Computed values

Q: What does DFT (PBEsol) give for Mn2YbLiP2 in P-3m1 (remark: not the ground state; doubtful)?
A: The B_0 is 126 GPa.

Q: What does PET-OMat-S (machine-learned potential) give for Lu4GeAsSe2 in P2/m?
A: The B_0 is 76 GPa.

Task: estimate the DFT (PBEsol) result for CuPt5Si in P4/mmm (at the lattice parameters of Pt5AgSi).
Answer: B_0 194 GPa

Q: What does SevenNet-0 (machine-learned potential) give for Ti4MoN5 in I4/mmm?
A: The B_0 is 275 GPa.

Q: What does MACE-MPA-0 (machine-learned potential) give for Nb3W2Mo4 in P-3m1?
A: The B_0 is 305 GPa.

Task: estimate the r2SCAN meta-GGA result for InRhRuTi in F-43m.
Answer: B_0 205 GPa

Q: What does MACE-MPA-0 (machine-learned potential) give for ordered NaIn0.5Ga0.5Te2 in Amm2?
A: The B_0 is 22 GPa.

Q: What does PET-OMat-S (machine-learned potential) give for PbV6Ta4Si in P-3m1?
A: The B_0 is 178 GPa.

Task: estimate the DFT (PBEsol) result for AlCd2Cu5 in I4/mmm.
Answer: B_0 125 GPa

Task: estimate the r2SCAN meta-GGA result for Ba2GeTe3 in P-3m1.
Answer: B_0 38 GPa

Q: What does r2SCAN meta-GGA give for Ni2AgIO6 in R3 (remark: not the ground state)?
A: The B_0 is 142 GPa.

Task: estimate the MACE-MPA-0 (machine-learned potential) result for Zn4Al6Sr in P-6m2.
Answer: B_0 61 GPa

Task: estimate the PET-MAD-S 1.6 (machine-learned potential) result for ordered In0.5Al0.5As0.5Sb0.5 in P4/mmm (at the lattice parameters of InGaAsSb).
Answer: B_0 60 GPa

Task: estimate the DFT (PBEsol) result for LiCoBa2N in P4/mmm (at the lattice parameters of Ba2CoAgN).
Answer: B_0 55 GPa

Task: estimate the EAM (force field) result for Ni2Co3Fe in Cmmm.
Answer: B_0 168 GPa

Task: estimate the PET-OMat-S (machine-learned potential) result for FeAg2GeSe4 in Pmn21 (remark: not the ground state).
Answer: B_0 48 GPa

Q: What does SevenNet-l3i5 (machine-learned potential) give for MnScGe in I4/mmm?
A: The B_0 is 112 GPa.

Task: estimate the r2SCAN meta-GGA result for dicobalt carbide in Pbcn.
Answer: B_0 291 GPa

Q: What does r2SCAN meta-GGA give for Nb7Mn in I4/mmm?
A: The B_0 is 183 GPa.

Q: What does PET-MAD-S 1.6 (machine-learned potential) give for TiScGeN in P-3m1?
A: The B_0 is 138 GPa.

Q: What does PET-OMat-S (machine-learned potential) give for Ni2Cu2RhTi in Imm2?
A: The B_0 is 185 GPa.

Task: estimate the r2SCAN meta-GGA result for V2TaIr9 in P4/mmm.
Answer: B_0 348 GPa

Task: estimate the DFT (PBEsol) result for Ir7Ti in Fm-3m.
Answer: B_0 357 GPa

Task: estimate the MACE-MPA-0 (machine-learned potential) result for HgAuCsSe2 in Cmme.
Answer: B_0 14 GPa